amorphous SiO2 with 4.1 OH/nm², reaction Ru(chd)(CO)3 → Ru(chd)(CO)2* + CO (Ru(chd)(CO)3 = tricarbonyl(1,3-cyclohexadiene)ruthenium) at a full inhibitor layer of trimethoxy(propyl)silane (bound by Si(nPr)(OMe)3 + H* → SiC5H13O2* + CH4O; 2.8 per nm²), 1.45 nm² cell by r²SCAN+rVV10 (remark: not checked against measurements; from a constrained structure, not a true saddle; one patch of a glass that a learned potential made; the slab has a lower form) => ΔE_TS (vs. separated reactants) 3.51 eV, activation energy E_a referenced to the adsorbed state 4.12 eV, ΔE‡ shift of the TS level by the inhibitor (inhibited − uninhibited, best site on each) 2.64 eV